Computed values

According to r²SCAN, orthorhombic La3Cu4Ge4 (space group Immm) has an average net Bader charge per La atom of 1.53 e, an average net Bader charge per Cu atom of -0.33 e and an average net Bader charge per Ge atom of -0.81 e.
According to r²SCAN+rVV10, Nd2(C2O4)3·6H2O (space group P-1) has an average net Bader charge per Nd atom of 2.35 e, an average net Bader charge per H atom of 0.64 e, an average net Bader charge per C atom of 1.76 e and an average net Bader charge per O atom of -1.27 e.
At the r²SCAN+rVV10 level, rhombohedral La8SiP3Cl4 (space group R-3m) shows an average net Bader charge per La atom of 1.47 e, an average net Bader charge per Si atom of -2.00 e, an average net Bader charge per P atom of -1.94 e and an average net Bader charge per Cl atom of -0.97 e.
At the r²SCAN level, cubic UNpNiOs (space group F-43m) shows an average net Bader charge per U atom of 0.63 e, an average net Bader charge per Np atom of 0.64 e, an average net Bader charge per Ni atom of -0.30 e and an average net Bader charge per Os atom of -0.97 e.
According to r²SCAN, tetragonal MgGaAlO4 (space group P4122) has an average net Bader charge per Mg atom of 1.75 e, an average net Bader charge per Ga atom of 2.00 e, an average net Bader charge per Al atom of 2.56 e and an average net Bader charge per O atom of -1.58 e.
According to r²SCAN, rhombohedral Eu3Zn2Sb3O14 (space group R-3m) has an average net Bader charge per Eu atom of 2.12 e, an average net Bader charge per Zn atom of 1.38 e, an average net Bader charge per Sb atom of 3.10 e and an average net Bader charge per O atom of -1.31 e.
At the r²SCAN level, Y2ScPdO (space group P4/mmm) shows an average net Bader charge per Y atom of 1.50 e, an average net Bader charge per Sc atom of 1.28 e, an average net Bader charge per Pd atom of -2.71 e and an average net Bader charge per O atom of -1.58 e.
According to r²SCAN, tetragonal CaLaMg2 (space group P4/mmm) has an average net Bader charge per Ca atom of 1.21 e, an average net Bader charge per La atom of 0.57 e and an average net Bader charge per Mg atom of -0.89 e.
According to r²SCAN, Y7Au2Se2 (space group Imm2) has an average net Bader charge per Y atom of 1.31 e, an average net Bader charge per Au atom of -2.90 e and an average net Bader charge per Se atom of -1.69 e.
At the r²SCAN+rVV10 level, monoclinic Na3YBi2Te6 (space group C2/m) shows an average net Bader charge per Na atom of 0.85 e, an average net Bader charge per Y atom of 1.88 e, an average net Bader charge per Bi atom of 0.90 e and an average net Bader charge per Te atom of -1.04 e.
At the r²SCAN level, Na3LiTeO5 (space group P-1) shows an average net Bader charge per Na atom of 0.87 e, an average net Bader charge per Li atom of 0.90 e, an average net Bader charge per Te atom of 3.33 e and an average net Bader charge per O atom of -1.37 e.
At the r²SCAN level, rhombohedral Rh3In3Sn (space group R-3m) shows an average net Bader charge per Rh atom of -0.77 e, an average net Bader charge per In atom of 0.60 e and an average net Bader charge per Sn atom of 0.49 e.
According to r²SCAN, tetragonal Sc2Ir5GeSi2 (space group P4/mbm) has an average net Bader charge per Sc atom of 1.71 e, an average net Bader charge per Ir atom of -1.29 e, an average net Bader charge per Ge atom of 0.43 e and an average net Bader charge per Si atom of 1.30 e.
According to r²SCAN, trigonal V4Ge2CN (space group P-3m1) has an average net Bader charge per V atom of 1.29 e, an average net Bader charge per Ge atom of -0.80 e, an average net Bader charge per C atom of -1.79 e and an average net Bader charge per N atom of -1.75 e.
According to r²SCAN, rhombohedral Sr2Au6Zn3 (space group R-3c) has an average net Bader charge per Sr atom of 1.47 e, an average net Bader charge per Au atom of -0.70 e and an average net Bader charge per Zn atom of 0.41 e.
At the r²SCAN+rVV10 level, monoclinic KBeInCl4 (space group P21/m) shows an average net Bader charge per K atom of 0.86 e, an average net Bader charge per Be atom of 1.72 e, an average net Bader charge per In atom of 0.83 e and an average net Bader charge per Cl atom of -0.85 e.
According to r²SCAN, monoclinic MgPt2Zn2 (space group C2/m) has an average net Bader charge per Mg atom of 1.63 e, an average net Bader charge per Pt atom of -1.17 e and an average net Bader charge per Zn atom of 0.36 e.
At the r²SCAN+U level, CaCuP4O12 (space group C2/c) shows an average net Bader charge per Ca atom of 1.69 e, an average net Bader charge per Cu atom of 1.41 e, an average net Bader charge per P atom of 3.88 e and an average net Bader charge per O atom of -1.55 e.
According to r²SCAN, Y2Ir3Ge5 (space group Cmc21) has an average net Bader charge per Y atom of 1.72 e, an average net Bader charge per Ir atom of -1.30 e and an average net Bader charge per Ge atom of 0.09 e.
According to r²SCAN, triclinic Sr2La2MgRu3O12 (space group P1) has an average net Bader charge per Sr atom of 1.62 e, an average net Bader charge per La atom of 2.16 e, an average net Bader charge per Mg atom of 1.76 e, an average net Bader charge per Ru atom of 1.82 e and an average net Bader charge per O atom of -1.23 e.
According to r²SCAN, Ti6RuAl (space group C2/m) has an average net Bader charge per Ti atom of 0.52 e, an average net Bader charge per Ru atom of -2.79 e and an average net Bader charge per Al atom of -0.35 e.
At the r²SCAN level, tetragonal Ba2Ag3GaGe4 (space group P-4m2) shows an average net Bader charge per Ba atom of 1.27 e, an average net Bader charge per Ag atom of -0.37 e, an average net Bader charge per Ga atom of 0.09 e and an average net Bader charge per Ge atom of -0.38 e.
At the r²SCAN+rVV10 level, monoclinic Rb2Pd2NpTe4 (space group C2/m) shows an average net Bader charge per Rb atom of 0.77 e, an average net Bader charge per Pd atom of -0.20 e, an average net Bader charge per Np atom of 1.63 e and an average net Bader charge per Te atom of -0.69 e.
At the r²SCAN+rVV10 level, C12H22N2O3S (space group Pc) shows an average net Bader charge per C atom of 0.06 e, an average net Bader charge per H atom of 0.12 e, an average net Bader charge per O atom of -1.42 e, an average net Bader charge per N atom of -1.21 e and an average net Bader charge per S atom of 3.37 e.
At the r²SCAN level, Sr6Sn2N (space group P-3m1) shows an average net Bader charge per Sr atom of 1.24 e, an average net Bader charge per Sn atom of -2.51 e and an average net Bader charge per N atom of -2.01 e.
At the r²SCAN level, orthorhombic Pb4Sn2Ta2O13 (space group Imm2) shows an average net Bader charge per Pb atom of 1.40 e, an average net Bader charge per Sn atom of 2.61 e, an average net Bader charge per Ta atom of 3.05 e and an average net Bader charge per O atom of -1.30 e.
At the r²SCAN+rVV10 level, CsSrInBr6 (space group P312) shows an average net Bader charge per Cs atom of 0.87 e, an average net Bader charge per Sr atom of 1.59 e, an average net Bader charge per In atom of 1.55 e and an average net Bader charge per Br atom of -0.67 e.
At the r²SCAN+U level, monoclinic Mn3SnO8 (space group P2) shows an average net Bader charge per Mn atom of 2.05 e, an average net Bader charge per Sn atom of 2.63 e and an average net Bader charge per O atom of -1.10 e.
At the r²SCAN+U level, orthorhombic V3O5F (space group Pmn21) shows an average net Bader charge per V atom of 2.16 e, an average net Bader charge per O atom of -1.14 e and an average net Bader charge per F atom of -0.77 e.
At the r²SCAN level, Ti16C5N3 (space group Cm) shows an average net Bader charge per Ti atom of 1.08 e, an average net Bader charge per C atom of -2.29 e and an average net Bader charge per N atom of -1.95 e.
According to r²SCAN, hexagonal La3Ni2PdSn3 (space group P-62m) has an average net Bader charge per La atom of 1.34 e, an average net Bader charge per Ni atom of -0.90 e, an average net Bader charge per Pd atom of -0.96 e and an average net Bader charge per Sn atom of -0.42 e.
According to r²SCAN+rVV10, orthorhombic Tl2CuVS4 (space group Fddd) has an average net Bader charge per Tl atom of 0.67 e, an average net Bader charge per Cu atom of 0.51 e, an average net Bader charge per V atom of 1.55 e and an average net Bader charge per S atom of -0.85 e.